DFT results

the gas-phase dissociation SiH2ClI → SiHClI + H | PBE0-D3(BJ)//ωB97X-D3(BJ) (remark: not checked against measurements) | bond strength (BDE, 0 K): 3.57 eV
gas-phase dissociation Hf(NMe2)(OH)3 → Hf(OH)3 + NMe2 | B2GP-PLYP-D3(BJ)//ωB97X-D3(BJ) (remark: not checked against measurements) | bond strength (BDE, 0 K): 4.03 eV
removal of one chlorine atom from an isolated PtCl(CO) molecule to leave Pt(CO) | ωB97M-V//ωB97X-D3(BJ) (remark: not checked against measurements) | bond strength (BDE, 0 K): 3.31 eV
separation of gas-phase Ir(OH) into neutral Ir and OH fragments | B2GP-PLYP-D3(BJ)//ωB97X-D3(BJ) (remark: not checked against measurements) | bond strength (BDE, 0 K): 3.31 eV
the gas-phase dissociation MoCl4(OtBu) → MoCl3(OtBu) + Cl | B2GP-PLYP-D3(BJ)//ωB97X-D3(BJ) (remark: not checked against measurements) | bond strength (BDE, 0 K): 2.59 eV
removal of one oxygen atom from an isolated CrO2Cl2 molecule to leave CrOCl2 | PBE0-D3(BJ)//ωB97X-D3(BJ) (remark: not checked against measurements; the double hybrid and the other functionals disagree) | bond strength (BDE, 0 K): 3.54 eV
gas-phase dissociation SnH(NMe2) → SnH + NMe2 | ωB97M-V//ωB97X-D3(BJ) (remark: not checked against measurements) | bond strength (BDE, 0 K): 2.64 eV
gas-phase dissociation ZrCp → Zr + Cp | B2GP-PLYP-D3(BJ)//ωB97X-D3(BJ) (remark: not checked against measurements; a ground state's spin is unsure; an atom's spin-orbit lowering may be too small) | bond strength (BDE, 0 K): 4.09 eV
removal of one hydrogen atom from an isolated SnH3(OH) molecule to leave SnH2(OH) | CCSD(T)//ωB97X-D3(BJ) (remark: not checked against measurements) | bond strength (BDE, 0 K): 3.17 eV
gas-phase dissociation MoCp2(NH2)2 → MoCp(NH2)2 + Cp | r²SCAN-D4//ωB97X-D3(BJ) (remark: not checked against measurements; a ground state's spin is unsure) | bond strength (BDE, 0 K): 2.21 eV
removal of one oxygen atom from an isolated SnOCl molecule to leave SnCl | PBE0-D3(BJ)//ωB97X-D3(BJ) (remark: not checked against measurements) | bond strength (BDE, 0 K): 3.35 eV
gas-phase dissociation InMe3(CO) → InMe2(CO) + CH3 | B2GP-PLYP-D3(BJ)//ωB97X-D3(BJ) (remark: not checked against measurements) | bond strength (BDE, 0 K): 2.68 eV
the gas-phase dissociation SeMeBr → SeMe + Br | CCSD(T)//ωB97X-D3(BJ) (remark: not checked against measurements) | bond strength (BDE, 0 K): 2.14 eV
removal of one chlorine atom from an isolated SiH2FCl molecule to leave SiH2F | PBE0-D3(BJ)//ωB97X-D3(BJ) (remark: not checked against measurements) | bond strength (BDE, 0 K): 4.78 eV
separation of gas-phase Ga(OSiH3) into neutral Ga and SiH3O fragments | B2GP-PLYP-D3(BJ)//ωB97X-D3(BJ) (remark: not checked against measurements) | bond strength (BDE, 0 K): 5.15 eV
the gas-phase dissociation Hhfac → CF3C(O)CHC(CF2)OH + F, parent molecule: hexafluoroacetylacetone (enol) | B2GP-PLYP-D3(BJ)//ωB97X-D3(BJ) (remark: not checked against measurements) | bond strength (BDE, 0 K): 4.81 eV
removal of one bromine atom from an isolated MnBr3 molecule to leave MnBr2 | B2GP-PLYP-D3(BJ)//ωB97X-D3(BJ) (remark: not checked against measurements) | bond strength (BDE, 0 K): 0.95 eV
gas-phase dissociation nPrCHO → CH3CH2CHCHO + H, parent molecule: butanal | B2GP-PLYP-D3(BJ)//ωB97X-D3(BJ) (remark: not checked against measurements) | bond strength (BDE, 0 K): 3.76 eV
removal of one iodine atom from an isolated CoI2 molecule to leave CoI | PBE0-D3(BJ)//ωB97X-D3(BJ) (remark: not checked against measurements; includes a large, rough spin-orbit shift) | bond strength (BDE, 0 K): 2.99 eV
the gas-phase dissociation TiOBr2 → TiOBr + Br | CCSD(T)//ωB97X-D3(BJ) (remark: not checked against measurements; some of this molecule's thresholds have a large triples correction) | bond strength (BDE, 0 K): 4.06 eV
removal of one chlorine atom from an isolated CH2ClBr molecule to leave CH2Br | CCSD(T)//ωB97X-D3(BJ) (remark: not checked against measurements) | bond strength (BDE, 0 K): 3.33 eV
gas-phase dissociation BuPO3H2 → CH3CH2CH2CH2PO2OH + H, parent molecule: butylphosphonic acid | r²SCAN-D4//ωB97X-D3(BJ) (remark: not checked against measurements) | bond strength (BDE, 0 K): 4.42 eV
the gas-phase dissociation Sn(OH)(acac) → Sn(acac) + OH, acac: acetylacetonato | ωB97M-V//ωB97X-D3(BJ) (remark: not checked against measurements) | bond strength (BDE, 0 K): 4.08 eV
the gas-phase dissociation Mo(O2CH) → Mo + O2CH | B2GP-PLYP-D3(BJ)//ωB97X-D3(BJ) (remark: not checked against measurements) | bond strength (BDE, 0 K): 3.93 eV
fragmentation of BBr into boron and bromine atoms in the vapor phase | B2GP-PLYP-D3(BJ)//ωB97X-D3(BJ) (remark: not checked against measurements) | bond strength (BDE, 0 K): 4.27 eV
fragmentation of CI into carbon and iodine atoms in the vapor phase | CCSD(T)//ωB97X-D3(BJ) (remark: not checked against measurements) | bond strength (BDE, 0 K): 2.64 eV
the gas-phase dissociation GaCl2(NMe3) → GaCl2 + NMe3 | ωB97M-V//ωB97X-D3(BJ) (remark: not checked against measurements) | bond strength (BDE, 0 K): 1.21 eV
gas-phase dissociation Si2 → Si + Si, parent molecule: disilicon | r²SCAN-D4//ωB97X-D3(BJ) (remark: not checked against measurements) | bond strength (BDE, 0 K): 3.34 eV
loss of O2CH from Ru(O2CH)3 to give Ru(O2CH)2 in the gas phase | B2GP-PLYP-D3(BJ)//ωB97X-D3(BJ) (remark: not checked against measurements) | bond strength (BDE, 0 K): 3.40 eV
the gas-phase dissociation FeCp(CO)2 → FeCp(CO) + CO | ωB97M-V//ωB97X-D3(BJ) (remark: not checked against measurements) | bond strength (BDE, 0 K): 1.16 eV
gas-phase dissociation Rh(allyl)(CO)2 → Rh(CO)2 + allyl | B2GP-PLYP-D3(BJ)//ωB97X-D3(BJ) (remark: not checked against measurements) | bond strength (BDE, 0 K): 3.50 eV
removal of one hydrogen atom from an isolated InH3(C2H4) molecule to leave InH2(C2H4) | CCSD(T)//ωB97X-D3(BJ) (remark: not checked against measurements) | bond strength (BDE, 0 K): 3.03 eV